We ran AM05 on Sc₄RuCo₃ in P4/mmm (remark: doubtful: the k-mesh, or the interpolation on it, may be too coarse) and found that its electronic DOS in a window of about ±0.2 eV centered on the Fermi energy is 0.371 states/eV per atom.

When Ru₄CoPtAl₆ in P4/mmm is calculated with GGA-PBEsol, the electronic DOS in a window of about ±0.4 eV centered on the Fermi energy is 0.607 states/eV per atom.

When NaBaTiBiO6 in F-43m (+1% biaxial strain in the (001) plane) is calculated with HSE (remark: doubtful), the electron band mass is 0.34 m0.

When Cu₂NiSn₃ in Cmmm is calculated with HSE, the E_f is 0.0 eV per atom.